Computed values

V2Pt3S3Se7 in Cm, sheet, 1 layer / HSE06+D3(BJ) (remark: doubtful) / electron affinity 4.88 eV
Pb3Sn2STe4 (11-20) surface in No. 160, 6.7 Å film / HSE06 / electron affinity 3.89 eV
CuI in No. 164, 2D sheet, 1 layer / rVV10 / electron affinity 3.07 eV [experiment: CuI (F-43m): electron affinity = 2.1 eV]
Ge3Se4 (010) surface in No. 12, 5.6 Å film / r²SCAN / electron affinity 4.49 eV
ordered Mg0.5Cd0.5S (100) surface in No. 115, 10.2 Å film / r2SCAN+D4 / electron affinity 3.66 eV
Na3CrO4 in I-42m, (100) surface, 7.5 Å film / r²SCAN / electron affinity 3.50 eV
InGa2BAs4 in Cm, (010) surface, 3.9 Å film / mBEEF / electron affinity 3.98 eV
K2Na2HgAs2 (11-20) surface in No. 166, 10.6 Å film / HSE03 / electron affinity 2.40 eV
NaCuF3 (001) surface in No. 62, 5.4 Å film / HSE12s / electron affinity 2.54 eV
BaVAsO6 (11-20) surface in No. 149, 5.0 Å film / PBEsol / electron affinity 4.85 eV
CrAsTe in Pca21, (100) surface, 9.4 Å film / HSE12 / electron affinity 4.73 eV
CuTa2O6 (100) surface in No. 44, 8.5 Å film / r2SCAN+D3(BJ)-ATM / electron affinity 6.12 eV
Zr3S2Se4, sheet / PBEsol / electron affinity 5.24 eV
ZrO2 (010) surface in No. 12, 10.4 Å film / TASK / electron affinity 1.14 eV [experiment: ZrO2 (phase not stated): electron affinity = 2.5 eV]
RbO2F2 (010) surface in No. 12, 8.8 Å film / MS-B86bl / electron affinity 4.93 eV
HfZr2S3Se3 in No. 8, 2D sheet, 1 layer / rev-vdW-DF2 (remark: doubtful) / electron affinity 5.27 eV
ordered Cd0.8Zn0.2S0.8Te0.2 (11-20) surface in No. 160, 6.2 Å film / PBEsol / electron affinity 4.01 eV
SrTcO3 (100) surface in No. 12, 18.2 Å film / HISS / electron affinity 2.55 eV
monoclinic Sr2ScSbO6 (010) surface, 8.5 Å film / WC / electron affinity 3.47 eV
NiO2 in R-3m, sheet, 1 layer / LDA / electron affinity 7.06 eV
TiSn2S2Se4 in No. 12, 2D sheet, 1 layer / HISS / electron affinity 5.49 eV
InGaAlAs3 (11-20) surface in No. 156, 6.2 Å film / PBEsol+D3(BJ) / electron affinity 4.66 eV
PbSn5Se6 (010) surface in No. 12, 12.7 Å film / PBEsol / electron affinity 4.16 eV
MgPSe3, sulfur replacing selenium (S_Se) in a sheet, 1 in 24 / LDA / electron affinity 4.02 eV
HBiSe2O6 in No. 9, 2D sheet, 2 layers / HSE06+D3 (remark: doubtful) / electron affinity 1.89 eV
TiCl2, zirconium replacing titanium (Zr_Ti) in a sheet, 1 in 12 / HISS / electron affinity 3.12 eV
Tl2TeCl2Br4 (001) surface in No. 12, 12.1 Å film / r2SCAN+rVV10 / electron affinity 4.17 eV
Cs2TlMnCl6 (110) surface in No. 225, 7.5 Å film / r²SCAN / electron affinity 5.55 eV
BeHg2Te3 (100) surface in No. 36, 19.6 Å film / r2SCAN+rVV10 / electron affinity 3.97 eV
Na4GaI5 in C2/m, (100) surface, 19.7 Å film / MS1 / electron affinity 1.90 eV
Li2Ba2SbBi (11-20) surface in No. 187, 7.4 Å film / HSE06 / electron affinity 2.95 eV
Cd2Zn2S3Se in R3m, (11-20) surface, 6.0 Å film / HSE06 / electron affinity 3.59 eV